Calculated properties

- amorphous InGaZnO4 (cooled at 3 K/ps), O atom (bonded to 3 In and 1 Zn; 3.47 Å from the defect) at interstitial H (charge +1; as a hydroxyl; nearest metals Zn at 2.5 Å, In at 2.6 Å, Ga at 2.9 Å, Zn at 2.9 Å and Zn at 3.1 Å): r2SCAN meta-GGA (remark: not checked against measurements; a learned potential made the glass; includes a lasting rearrangement of the glass; without the cell's charged background, about 0.2 eV higher per unit of positive charge; with the core hole its sign may differ) O 1s binding energy shift in the initial-state approximation, relative to the O mean in the pristine film -0.33 eV, initial-state chemical shift of the O 1s XPS binding energy from the same atom's defect-free value 0.00 eV